r2SCAN predicts that Heusler LaAu2In (space group Fm-3m) has a bulk modulus B$_{0}$ of 83 GPa.

r2SCAN predicts that trigonal FeCuSb$_{2}$ (space group P$\bar{3}$m1, no. 164) has a bulk modulus B$_{0}$ of 83 GPa.

r2SCAN+rVV10 predicts that rhombohedral TiSb$_{3}$S$_{8}$ (space group R$\bar{3}$m, no. 166) has a bulk modulus B$_{0}$ of 37 GPa.

r2SCAN+U predicts that triclinic Bi$_{25}$FeO$_{39}$ (space group P1, no. 1) has a bulk modulus B$_{0}$ of 49 GPa.

r2SCAN predicts that Ba3MgSb2O9 (space group P-3m1) has a bulk modulus B$_{0}$ of 135 GPa.

r2SCAN gives rhombohedral Fe$_{3}$Rh$_{4}$Cu (space group R$\bar{3}$m, no. 166) a bulk modulus B$_{0}$ of 216 GPa.

r2SCAN gives rhombohedral Ba$_{3}$Au$_{2}$ (space group R$\bar{3}$c, no. 167) a bulk modulus B$_{0}$ of 21 GPa.

r2SCAN+U predicts that post-perovskite sodium nickel fluoride has a bulk modulus B$_{0}$ of 77 GPa.

r2SCAN gives hexagonal Nb$_{3}$AuC$_{2}$ (space group P6$_{3}$/mmc, no. 194) a bulk modulus B$_{0}$ of 226 GPa.

r2SCAN gives orthorhombic CuMgO2 (space group Cmme) a bulk modulus B$_{0}$ of 161 GPa.

r2SCAN gives triclinic Mg$_{2}$As$_{2}$O$_{5}$ (space group P$\bar{1}$, no. 2) a bulk modulus B$_{0}$ of 55 GPa.

r2SCAN+rVV10 predicts that triclinic ZnGaAlTeSe$_{3}$ (space group P1, no. 1) has a bulk modulus B$_{0}$ of 44 GPa.